Simulation summary

## BaSb2O6 (P-31m, no. 162), temperature: 300
DFT (PBEsol) results
largest principal value of the PBEsol BTE lattice thermal conductivity tensor at 300 K: 8.98 W/mK
average lattice thermal conductivity of the isotopically pure crystal at 300 K (BTE, PBEsol): 7.22 W/mK
PBEsol-BTE ratio of four-phonon to total scattering for heat-transporting modes at T = 300 K: 6.7 %
mean free path at which the normalised cumulative κph reaches 0.5 at 300 K in PBEsol BTE calculations: 22.4 nm
phonon thermal conductivity in the a direction at 300 K from the BTE with PBEsol force constants: 8.98 W/mK
κL along b at 300 K (BTE, PBEsol): 8.98 W/mK